Relaxed structures from a DFT study of Mo on Al's site near the interface of amorphous Al2O3 on amorphous InGa3Zn2O8

They can include metastable forms and reference structures, such as a clean host or a free molecule. Learned potentials proposed many of the starting structures, and made any amorphous part.

A periodic cell (Al51Ga30In10MoO158Zn20, charge +1), relaxed in r2SCAN:
270
Lattice="11 0 0 0 11 0 0 0 25.3497" pbc="T T T"
Ga 8.355 3.897 0.23
O 7.863 9.381 0.217
O 0.274 9.903 0.279
In 2.506 3.904 0.442
Zn 7.562 0.333 0.717
Zn 3.601 0.676 0.691
O 5.595 7.191 0.71
Ga 9.579 9.09 0.923
Ga 5.535 5.235 0.962
Ga 3.429 7.341 1.008
O 8.94 5.459 1.148
O 5.788 3.197 1.21
O 3.677 5.468 1.165
O 1.507 7.724 1.198
In 10.974 6.188 1.253
O 8.976 2.815 1.609
O 2.987 2.29 1.676
Zn 10.921 2.863 1.702
O 3.288 10.091 1.719
O 0.357 0.982 1.767
Zn 1.435 9.706 1.897
O 8.974 10.555 2.13
O 6.264 0.356 2.18
O 0.782 4.46 2.322
O 9.852 7.794 2.319
Ga 6.029 2.099 2.622
Zn 8.286 6.407 2.749
O 6.003 5.513 2.798
O 3.923 7.815 2.784
O 7.245 8.002 3.088
Ga 10.275 0.376 3.157
Zn 8.686 3.684 3.263
Ga 5.613 7.287 3.337
Ga 3.845 9.857 3.441
Ga 2.812 2.011 3.455
In 7.278 10.015 3.464
O 0.364 9.827 3.589
O 4.636 2.546 3.862
O 7.269 2.469 3.941
Zn 4.756 4.581 3.889
O 0.933 6.716 3.871
Ga 10.693 8.07 3.953
O 2.86 0.341 4.121
Ga 1.257 4.812 4.074
O 9.999 1.867 4.264
O 8.726 5.25 4.289
Zn 2.778 7.138 4.321
O 5.411 9.769 4.391
O 1.744 2.947 4.577
O 3.097 5.214 4.675
O 8.653 10.696 4.915
O 2.942 8.912 5.035
Zn 1.589 10.342 5.104
Ga 8.305 1.539 5.202
O 5.162 7.225 5.166
Ga 5.481 2.463 5.556
O 5.897 4.272 5.611
O 10.023 8.009 5.632
Zn 10.716 2.895 5.829
O 0.515 4.698 5.824
Ga 4.613 8.858 5.963
O 6.649 1.162 6.108
In 7.811 4.997 6.183
Zn 4.807 5.852 6.402
O 8.757 2.878 6.496
In 2.436 3.872 6.526
Zn 10.738 6.332 6.567
O 4.042 2.445 6.732
In 9.117 9.593 6.677
O 0.538 10.306 6.664
O 4.528 10.456 6.981
O 7.083 9.178 7.196
O 0.951 2.429 7.402
O 1.329 7.058 7.446
Ga 6.305 10.825 7.369
O 9.177 5.756 7.471
Zn 1.56 0.576 7.695
O 3.642 5.096 7.744
O 6.318 6.004 7.652
Ga 0.846 8.751 7.732
O 4.214 8.054 7.775
O 8.842 0.27 8.075
Ga 4.443 1.936 8.446
In 8.033 2.228 8.469
O 10.115 8.878 8.458
O 6.122 1.176 8.692
Zn 2.89 6.726 8.659
In 6.174 7.835 8.75
Ga 3.86 9.794 8.658
O 2.023 9.56 8.845
O 3.144 0.756 8.885
Ga 5.449 4.836 8.941
O 7.129 3.997 9.117
Ga 0.367 2.704 9.16
Zn 8.763 5.123 9.218
O 9.666 3.228 9.551
O 5.473 9.709 9.624
O 0.231 0.88 9.729
O 4.509 3.302 9.67
O 1.622 3.921 9.755
Ga 9.581 10.937 9.774
Ga 9.488 7.928 9.883
O 4.872 6.307 9.96
O 7.752 7.406 9.999
Zn 1.888 0.036 10.316
O 10.006 6.239 10.342
Zn 6.301 0.236 10.54
O 2.1 6.97 10.549
O 8.203 1.01 10.567
Ga 3.071 3.349 10.805
In 0.751 5.423 11.04
O 9.805 9.48 10.977
O 2.97 9.815 11.29
O 2.454 1.743 11.502
In 9.161 2.6 11.646
Zn 7.878 6.34 11.693
Ga 4.463 6.36 11.75
Ga 2.189 8.292 11.853
O 5.318 1.001 12.045
O 0.071 3.55 12.039
O 3.514 4.683 12.03
O 8.245 4.478 12.145
O 6.103 6.857 12.439
Zn 3.668 0.155 12.486
Ga 1.075 1.488 12.747
O 10.29 1.06 12.767
Ga 9.859 9.107 12.817
O 3.509 7.488 12.93
O 8.521 7.829 12.976
O 0.641 8.348 12.988
O 0.596 5.698 13.159
Ga 6.181 1.825 13.392
O 1.973 0.041 13.505
Ga 6.758 8.226 13.54
O 8.025 2.143 13.614
O 5.935 3.646 13.622
Zn 4.07 4.119 13.75
Al 7.679 4.139 13.769
O 6.595 10.029 13.779
O 1.513 2.762 14.006
Mo 0.069 4.03 13.952
Al 0.705 7.07 14.249
O 9.717 10.029 14.414
Ga 9.41 0.933 14.517
O 9.387 4.139 14.671
O 7.452 5.633 14.78
Al 3.762 7.525 14.753
O 4.216 5.715 14.988
O 5.545 1.357 15.121
O 5.767 7.635 15.099
O 3.399 9.3 15.098
Al 2.03 10.465 15.145
O 2.113 6.817 15.216
O 10.338 7.264 15.319
Al 6.494 10.828 15.317
O 3.354 3.431 15.538
Al 5.865 5.827 15.648
O 10.532 2.057 15.681
Al 8.762 6.49 15.733
Al 1.621 2.546 15.844
O 0.969 4.309 15.833
O 8.09 0.375 15.911
Al 2.622 5.183 15.865
Al 9.971 8.995 15.921
O 0.692 9.662 16.04
O 2.318 0.949 16.057
O 8.291 8.22 16.096
Al 4.852 2.684 16.183
Al 9.706 3.494 16.491
O 5.839 4.145 16.478
O 5.771 9.807 16.528
Al 4.108 9.344 16.747
Al 6.624 8.228 16.767
O 9.003 5.16 16.939
O 8.073 2.845 17.012
O 4.128 7.634 17.044
O 6.738 6.38 17.193
Al 7.322 4.44 17.408
Al 8.016 1.165 17.506
O 2.677 5.317 17.615
O 2.944 10.186 17.641
O 4.394 1.933 17.673
O 1.63 2.593 17.775
Al 1.192 9.62 17.781
Al 2.768 1.007 17.938
O 10.288 9.118 18.129
O 10.371 3.44 18.197
Al 2.959 6.989 18.181
O 1.485 7.947 18.224
O 6.605 0.584 18.359
Al 1.327 4.356 18.383
O 9.472 0.813 18.453
O 6.946 8.545 18.491
O 0.999 0.233 18.587
Al 0.023 1.811 18.59
O 0.202 5.71 18.561
Al 9.546 5.061 18.982
Al 7.34 6.848 18.969
Al 10.85 7.427 18.959
O 7.595 4.787 19.115
O 9.09 6.863 19.088
Al 5.219 1.543 19.235
Al 9.56 10.253 19.355
Al 6.46 10.039 19.452
O 4.786 9.348 19.636
O 3.473 0.931 19.684
O 3.541 6.801 19.809
O 6.053 2.901 20.14
O 1.982 4.26 20.097
O 6.039 6.44 20.105
O 8.072 10.127 20.24
O 0.577 1.913 20.275
Al 1.098 0.156 20.495
O 5.785 0.452 20.647
Al 6.221 4.694 20.553
Al 4.989 7.838 20.644
O 2.189 9.735 20.589
O 9.89 4.694 20.689
O 0.293 7.473 20.676
Al 3.869 10.46 20.698
O 10.546 10.339 20.78
Al 3.038 5.506 20.869
Al 1.407 3.04 21.281
O 4.46 4.593 21.402
Al 6.661 1.803 21.504
Al 1.819 8.155 21.55
O 6.361 8.637 21.537
Al 0.143 5.824 21.574
O 3.688 8.227 21.894
Al 7.717 9.601 21.904
O 8.341 2.354 21.968
O 7.272 4.885 22.04
O 1.899 6.261 21.972
Al 8.951 4.214 22.153
O 1.111 0.411 22.285
O 2.781 2.45 22.273
O 0.517 4.001 22.418
O 4.002 10.932 22.499
Al 10.721 10.191 22.607
Al 4.22 3.394 22.687
O 9.195 9.066 22.726
O 9.854 6.033 22.778
O 7.196 0.127 22.852
O 5.71 2.461 22.857
O 0.906 8.835 23.042
Al 2.577 0.826 23.069
O 5.079 6.4 23.395
Al 8.545 1.396 23.477
Al 6.651 5.774 23.453
Al 4.285 7.917 23.498
Al 5.466 10.817 23.537
Al 9.321 7.479 23.558
O 10.036 0.493 23.88
O 9.322 3.746 23.941
O 7.648 7.125 24.04
Al 0.085 3.973 24.092
O 5.472 9.146 24.127
O 4.104 3.499 24.442
O 2.957 8.022 24.646
O 2.155 0.556 24.718
Al 5.758 2.605 24.783
O 6.689 4.588 24.829
Al 1.127 8.392 24.79
O 5.172 0.873 24.913
O 7.582 1.93 24.876
O 0.964 5.179 25.007
O 10.34 7.706 24.993
O 0.564 2.603 25.097
Al 6.651 8.206 25.074
Al 0.447 0.758 25.247

A periodic cell (Al51Ga30In10MoO158Zn20, charge +1), relaxed in r2SCAN:
270
Lattice="11 0 0 0 11 0 0 0 25.3497" pbc="T T T"
Ga 8.353 3.893 0.221
O 7.861 9.377 0.233
O 0.286 9.912 0.285
In 2.507 3.908 0.432
Zn 7.563 0.33 0.699
Zn 3.607 0.693 0.697
O 5.602 7.197 0.732
Ga 5.536 5.233 0.949
Ga 9.588 9.095 0.926
Ga 3.437 7.344 1.003
O 8.948 5.456 1.139
O 5.789 3.198 1.203
O 3.68 5.471 1.167
O 1.515 7.729 1.204
In 10.981 6.191 1.256
O 8.977 2.817 1.605
O 2.996 2.308 1.685
Zn 10.923 2.875 1.705
O 3.303 10.107 1.726
O 0.376 0.996 1.765
Zn 1.453 9.711 1.894
O 8.991 10.561 2.125
O 6.27 0.353 2.166
O 0.779 4.47 2.341
O 9.868 7.799 2.333
Ga 6.036 2.095 2.607
Zn 8.302 6.423 2.727
O 6.018 5.505 2.784
O 3.935 7.829 2.779
Ga 10.3 0.376 3.146
O 7.257 8.006 3.088
Zn 8.673 3.708 3.241
Ga 5.627 7.281 3.304
Ga 3.867 9.871 3.442
In 7.293 10.018 3.443
Ga 2.823 2.017 3.46
O 0.387 9.832 3.593
O 4.653 2.541 3.862
O 7.282 2.46 3.926
Zn 4.77 4.573 3.872
O 0.969 6.727 3.887
Ga 10.726 8.073 3.956
O 2.88 0.35 4.13
Ga 1.284 4.824 4.083
O 10.035 1.856 4.263
O 8.75 5.27 4.266
Zn 2.817 7.144 4.321
O 5.434 9.802 4.396
O 1.763 2.953 4.593
O 3.126 5.216 4.674
O 8.659 10.696 4.905
O 2.97 8.919 5.047
O 5.188 7.236 5.145
Zn 1.613 10.346 5.107
Ga 8.34 1.548 5.176
Ga 5.516 2.468 5.546
O 5.934 4.275 5.586
O 10.094 8.024 5.655
Zn 10.76 2.901 5.817
O 0.556 4.714 5.839
Ga 4.652 8.87 5.953
O 6.705 1.199 6.145
In 7.846 5.028 6.156
O 8.791 2.919 6.441
Zn 4.852 5.847 6.369
In 2.466 3.865 6.543
Zn 10.787 6.336 6.596
O 4.087 2.447 6.739
In 9.15 9.601 6.654
O 0.587 10.325 6.684
O 4.585 10.463 6.991
O 7.134 9.171 7.214
O 0.968 2.446 7.416
Ga 6.364 10.826 7.373
O 9.197 5.792 7.458
O 1.339 7.069 7.542
O 6.358 5.995 7.628
Zn 1.591 0.612 7.709
O 3.695 5.095 7.725
O 4.266 8.064 7.76
Ga 0.883 8.783 7.756
O 8.858 0.299 8.022
Ga 4.493 1.93 8.448
In 8.046 2.255 8.369
O 10.139 8.965 8.486
Zn 2.981 6.741 8.619
O 6.17 1.165 8.71
In 6.225 7.813 8.75
Ga 3.91 9.793 8.661
O 3.188 0.755 8.886
Ga 5.484 4.825 8.926
O 2.075 9.548 8.883
O 7.161 3.994 9.136
Ga 0.385 2.735 9.192
Zn 8.802 5.162 9.213
O 9.645 3.208 9.469
O 5.52 9.681 9.643
O 0.268 0.881 9.723
O 4.553 3.289 9.681
O 1.713 3.93 9.694
Ga 9.633 10.904 9.692
O 4.923 6.3 9.925
Ga 9.553 7.903 9.868
O 7.842 7.267 9.95
O 10.217 6.255 10.222
Zn 1.951 0.067 10.327
Zn 6.352 0.223 10.544
O 8.266 0.932 10.583
O 2.369 6.983 10.658
Ga 3.104 3.313 10.802
In 0.935 5.498 11.004
O 9.816 9.467 10.961
O 3.013 9.814 11.302
O 2.49 1.717 11.533
In 9.047 2.622 11.55
O 0.076 3.611 11.658
Ga 4.296 6.431 11.672
Zn 7.721 6.352 11.714
O 5.331 1.007 12.021
O 3.441 4.697 12.009
Ga 2.194 8.36 11.961
O 8.278 4.537 12.175
O 5.965 6.938 12.376
Zn 3.812 0.008 12.555
Ga 9.79 9.039 12.768
Ga 1.269 1.373 12.885
O 8.389 7.864 12.945
O 0.578 8.268 12.948
O 10.418 1.519 13.012
O 3.453 7.502 13.031
O 0.51 5.587 13.148
Ga 6.124 1.849 13.401
Mo 10.815 3.786 13.487
Ga 6.622 8.259 13.525
O 7.964 2.116 13.599
O 5.905 3.678 13.59
O 2.054 10.889 13.551
Al 7.673 4.122 13.791
Zn 4.035 4.194 13.751
O 6.437 10.057 13.797
O 1.457 2.858 13.961
Al 0.641 6.962 14.203
O 9.706 10.1 14.279
Ga 9.372 0.999 14.596
O 9.384 4.05 14.63
O 7.436 5.63 14.77
Al 3.695 7.488 14.855
O 4.176 5.709 15.043
O 5.481 1.393 15.127
O 5.75 7.634 15.119
O 2.018 6.748 15.224
O 10.254 7.281 15.208
O 3.36 9.257 15.168
Al 2.024 10.432 15.257
Al 6.424 10.864 15.344
O 3.265 3.448 15.532
Al 5.844 5.823 15.66
Al 9.929 9.023 15.743
O 10.546 1.982 15.804
Al 1.468 2.545 15.838
Al 8.698 6.527 15.752
O 8.056 0.368 15.907
Al 2.484 5.124 15.89
O 2.27 0.986 16.025
O 0.785 4.263 16.032
O 8.283 8.294 16.071
O 0.594 9.679 16.066
Al 4.775 2.725 16.192
Al 9.9 3.612 16.461
O 5.843 4.141 16.485
O 5.725 9.82 16.554
Al 6.622 8.259 16.753
Al 4.076 9.324 16.817
O 9.033 5.199 16.908
O 8.167 2.868 16.953
O 4.08 7.604 17.043
O 6.786 6.411 17.154
Al 7.38 4.407 17.366
Al 8.032 1.211 17.497
O 2.641 5.297 17.627
O 2.856 10.206 17.594
O 4.349 1.947 17.672
O 1.593 2.561 17.81
Al 1.097 9.614 17.832
Al 2.713 1.03 17.943
Al 2.91 6.958 18.187
O 1.465 7.945 18.231
O 6.6 0.624 18.335
O 10.366 3.474 18.262
O 10.3 9.123 18.29
Al 1.253 4.346 18.354
O 9.441 0.828 18.494
O 6.928 8.556 18.478
O 0.96 0.235 18.626
Al 10.993 1.822 18.617
O 0.181 5.738 18.613
Al 7.327 6.854 18.949
Al 9.535 5.069 19.02
Al 10.82 7.448 19.01
O 7.59 4.778 19.083
O 9.062 6.864 19.122
Al 5.193 1.555 19.222
Al 6.446 10.068 19.423
Al 9.537 10.28 19.413
O 4.771 9.356 19.612
O 3.458 0.922 19.675
O 3.527 6.803 19.806
O 6.033 2.906 20.134
O 1.96 4.262 20.085
O 6.024 6.439 20.076
O 0.549 1.916 20.31
O 8.032 10.121 20.255
Al 1.065 0.165 20.528
Al 6.209 4.698 20.531
O 5.771 0.456 20.628
Al 4.973 7.837 20.627
O 2.16 9.74 20.6
O 9.868 4.702 20.726
O 0.268 7.482 20.724
Al 3.846 10.457 20.693
O 10.501 10.384 20.846
Al 3.017 5.501 20.853
Al 1.405 3.052 21.277
O 4.451 4.605 21.396
Al 6.643 1.804 21.491
Al 0.139 5.821 21.599
Al 1.803 8.157 21.564
O 6.33 8.613 21.56
O 3.678 8.238 21.886
Al 7.691 9.583 21.913
O 8.322 2.352 21.965
O 7.254 4.892 22.031
O 1.902 6.266 21.976
Al 8.924 4.202 22.16
O 1.109 0.407 22.32
O 2.782 2.453 22.266
O 0.538 4.016 22.428
O 3.999 10.934 22.496
Al 10.706 10.196 22.642
Al 4.215 3.405 22.678
O 9.173 9.064 22.749
O 9.866 6.026 22.824
O 7.182 0.121 22.854
O 5.702 2.465 22.851
Al 2.582 0.837 23.075
O 0.895 8.837 23.06
Al 6.641 5.782 23.446
O 5.067 6.403 23.423
Al 8.534 1.394 23.471
Al 4.282 7.927 23.487
Al 5.458 10.817 23.537
Al 9.318 7.479 23.574
O 10.023 0.498 23.904
O 9.318 3.729 23.935
O 7.641 7.124 24.047
Al 0.079 3.992 24.09
O 5.466 9.151 24.138
O 4.104 3.507 24.436
O 2.96 8.032 24.647
O 2.165 0.58 24.729
Al 5.754 2.607 24.771
O 6.69 4.59 24.822
Al 1.131 8.397 24.798
O 5.169 0.878 24.91
O 7.575 1.933 24.872
O 0.965 5.189 25.015
O 10.336 7.717 25.012
O 0.563 2.621 25.1
Al 6.647 8.207 25.078
Al 0.453 0.773 25.247

A periodic cell (Al51Ga30In10MoO158Zn20, charge +2, net moment 1 μB), relaxed in r2SCAN:
270
Lattice="11 0 0 0 11 0 0 0 25.3497" pbc="T T T"
Ga 8.353 3.906 0.229
O 7.864 9.389 0.213
O 0.274 9.913 0.282
In 2.507 3.914 0.442
Zn 7.553 0.335 0.709
Zn 3.597 0.687 0.69
O 5.588 7.205 0.678
Ga 9.58 9.1 0.923
Ga 5.536 5.245 0.953
Ga 3.443 7.355 0.993
O 8.944 5.472 1.134
O 5.798 3.208 1.21
O 3.681 5.48 1.159
In 10.98 6.2 1.247
O 1.517 7.734 1.188
O 8.975 2.831 1.615
O 2.99 2.3 1.677
Zn 10.919 2.877 1.702
O 3.288 10.105 1.723
O 0.361 0.996 1.768
Zn 1.438 9.705 1.896
O 8.975 10.564 2.13
O 6.263 0.363 2.181
O 0.785 4.471 2.321
O 9.859 7.803 2.321
Ga 6.032 2.106 2.619
Zn 8.291 6.417 2.736
O 6.01 5.525 2.786
O 3.937 7.827 2.773
O 7.25 8.012 3.079
Ga 10.28 0.385 3.15
Zn 8.674 3.704 3.262
Ga 5.622 7.295 3.336
Ga 3.856 9.874 3.439
Ga 2.813 2.017 3.455
In 7.282 10.023 3.457
O 0.365 9.834 3.591
O 7.269 2.475 3.946
O 4.638 2.557 3.86
Zn 4.763 4.59 3.876
O 0.936 6.726 3.871
Ga 10.695 8.078 3.957
O 2.87 0.351 4.134
Ga 1.259 4.825 4.07
O 10.007 1.865 4.273
O 8.728 5.268 4.29
Zn 2.786 7.144 4.289
O 5.418 9.781 4.399
O 1.745 2.954 4.581
O 3.104 5.222 4.67
O 8.644 10.699 4.924
O 2.946 8.91 5.029
Zn 1.593 10.335 5.093
Ga 8.315 1.547 5.2
O 5.177 7.229 5.164
Ga 5.489 2.476 5.548
O 5.901 4.284 5.606
O 10.063 8.031 5.657
Zn 10.723 2.914 5.823
O 0.525 4.714 5.825
Ga 4.613 8.857 5.953
O 6.661 1.187 6.126
In 7.817 5.01 6.182
Zn 4.812 5.856 6.397
O 8.767 2.897 6.491
In 2.451 3.883 6.506
Zn 10.746 6.334 6.583
O 4.049 2.445 6.733
In 9.121 9.602 6.678
O 0.581 10.325 6.686
O 4.532 10.451 6.986
O 7.098 9.185 7.22
O 0.96 2.458 7.42
Ga 6.309 10.83 7.352
O 9.178 5.77 7.486
O 1.303 7.059 7.52
Zn 1.62 0.624 7.633
O 3.647 5.093 7.747
O 6.32 5.999 7.654
O 4.226 8.045 7.763
Ga 0.853 8.772 7.751
O 8.859 0.293 8.054
Ga 4.45 1.931 8.445
In 8.026 2.232 8.445
O 10.119 8.934 8.499
O 6.121 1.159 8.699
Zn 2.907 6.734 8.656
In 6.186 7.827 8.746
Ga 3.874 9.774 8.658
O 3.14 0.754 8.872
Ga 5.439 4.83 8.935
O 2.051 9.512 8.889
O 7.118 3.987 9.119
Ga 0.353 2.697 9.17
Zn 8.749 5.142 9.229
O 9.654 3.231 9.563
O 4.492 3.293 9.677
O 5.468 9.677 9.65
Ga 9.59 10.909 9.746
O 0.219 0.886 9.767
O 1.584 3.912 9.837
Ga 9.507 7.921 9.899
O 4.862 6.303 9.951
O 7.783 7.338 9.97
Zn 1.883 0.022 10.283
O 10.056 6.243 10.365
Zn 6.307 0.215 10.535
O 8.204 0.971 10.56
O 2.164 6.956 10.621
Ga 3.068 3.323 10.821
O 9.79 9.471 11.001
In 0.788 5.455 11.071
O 2.96 9.828 11.302
O 2.445 1.721 11.524
In 9.103 2.587 11.612
Zn 7.817 6.335 11.691
Ga 4.399 6.39 11.728
Ga 2.183 8.324 11.892
O 5.318 1.001 12.033
O 3.452 4.694 12.031
O 10.984 3.645 12.085
O 8.191 4.467 12.106
O 6.055 6.876 12.422
Zn 3.699 0.127 12.495
O 10.289 1.144 12.806
Ga 1.1 1.373 12.768
Ga 9.825 9.081 12.833
O 3.499 7.518 12.96
O 8.489 7.811 12.983
O 0.618 8.332 12.996
O 0.638 5.703 13.263
Ga 6.165 1.812 13.394
Ga 6.728 8.232 13.532
O 2.005 10.98 13.541
O 8.008 2.144 13.604
O 5.914 3.635 13.612
Zn 4.074 4.139 13.73
Al 7.647 4.14 13.736
O 6.575 10.036 13.773
Mo 0.081 4.035 13.939
O 1.463 2.72 13.982
Al 0.727 7.131 14.319
O 9.715 10.032 14.415
Ga 9.38 0.927 14.528
O 9.394 4.123 14.604
O 7.448 5.626 14.758
Al 3.793 7.561 14.771
O 4.221 5.73 14.968
O 5.53 1.353 15.123
O 5.771 7.639 15.103
O 3.445 9.32 15.139
Al 2.065 10.459 15.204
O 2.143 6.875 15.264
O 10.327 7.262 15.345
Al 6.479 10.822 15.32
O 3.346 3.438 15.513
Al 5.867 5.833 15.638
O 10.508 2.094 15.667
O 1.007 4.377 15.695
Al 8.731 6.503 15.746
Al 1.635 2.576 15.835
Al 2.662 5.219 15.849
O 8.076 0.372 15.91
Al 9.962 9.005 15.948
O 0.696 9.65 16.039
O 2.303 0.979 16.064
O 8.283 8.236 16.1
Al 4.841 2.686 16.182
Al 9.619 3.45 16.505
O 5.809 4.163 16.473
O 5.787 9.806 16.547
Al 6.629 8.232 16.794
Al 4.132 9.349 16.81
O 8.979 5.128 16.892
O 7.994 2.821 16.996
O 4.163 7.634 17.073
O 6.76 6.378 17.178
Al 7.292 4.438 17.411
Al 7.974 1.143 17.522
O 2.699 5.321 17.6
O 2.915 10.201 17.618
O 4.375 1.944 17.676
O 1.596 2.654 17.749
Al 1.178 9.619 17.791
Al 2.749 1.019 17.941
O 10.287 9.116 18.117
O 10.275 3.411 18.193
Al 2.968 6.994 18.184
O 1.486 7.939 18.218
O 6.577 0.56 18.381
O 9.46 0.805 18.425
Al 1.403 4.375 18.432
O 0.217 5.67 18.545
O 6.957 8.527 18.518
O 0.989 0.26 18.565
Al 10.989 1.825 18.588
Al 10.858 7.399 18.949
Al 9.555 5.023 18.983
Al 7.353 6.829 18.981
O 7.592 4.785 19.111
O 9.108 6.833 19.05
Al 5.209 1.527 19.238
Al 9.564 10.26 19.346
Al 6.449 9.991 19.532
O 4.737 9.347 19.574
O 3.445 0.934 19.682
O 3.54 6.787 19.81
O 6.051 2.886 20.142
O 2.017 4.264 20.125
O 6.039 6.433 20.11
O 8.09 10.187 20.243
O 0.58 1.937 20.259
Al 1.105 0.176 20.483
Al 6.214 4.681 20.561
Al 4.973 7.84 20.6
O 2.174 9.738 20.571
O 5.745 0.437 20.66
O 9.899 4.694 20.693
O 0.296 7.457 20.665
Al 3.861 10.454 20.694
O 10.56 10.346 20.764
Al 3.056 5.518 20.909
Al 1.413 3.037 21.295
O 4.471 4.587 21.416
O 6.368 8.731 21.387
Al 6.663 1.782 21.508
Al 1.812 8.168 21.543
Al 0.15 5.822 21.591
O 3.696 8.252 21.867
Al 7.733 9.637 21.897
O 8.342 2.362 21.956
O 7.274 4.886 22.037
O 1.906 6.283 21.989
Al 8.947 4.209 22.147
O 1.109 0.434 22.271
O 2.785 2.451 22.281
O 0.531 4.015 22.422
O 3.987 10.93 22.501
Al 10.723 10.211 22.596
Al 4.228 3.384 22.694
O 9.197 9.076 22.715
O 7.197 0.152 22.838
O 9.857 6.033 22.787
O 5.712 2.447 22.861
O 0.905 8.853 23.033
Al 2.572 0.828 23.072
O 5.088 6.429 23.345
Al 6.65 5.783 23.443
Al 8.563 1.436 23.481
Al 4.283 7.937 23.478
Al 5.462 10.842 23.524
Al 9.327 7.489 23.554
O 10.041 0.507 23.875
O 9.323 3.725 23.934
O 7.646 7.143 24.012
Al 0.086 3.98 24.093
O 5.499 9.155 24.07
O 4.112 3.505 24.446
O 2.964 8.047 24.633
O 2.151 0.557 24.718
Al 5.76 2.605 24.788
O 6.691 4.605 24.823
Al 1.131 8.409 24.784
O 5.175 0.873 24.919
O 7.582 1.941 24.88
O 0.965 5.188 25.005
O 10.342 7.72 24.989
O 0.567 2.612 25.099
Al 6.654 8.219 25.054
Al 0.447 0.768 25.25
